First-principles data

amorphous InGaZnO4, In atom (bonded to 5 O; 2.57 Å from the defect) at interstitial H (charge -1; as H on metal; nearest metals In at 1.7 Å, Ga at 2.4 Å, In at 2.6 Å, In at 3.1 Å and In at 3.2 Å); LAK on r²SCAN geometries (remark: such values missed their lab check, which had only other elements; a learned potential made the glass; usually not the lowest form at this charge); ¹¹⁵In NQCC (C_Q): -209 MHz